Nb2TaGeO8 [Pmm2] was studied in PBEsol, where its longest distance from Nb to its first shell of neighbours equals 2.370 Å.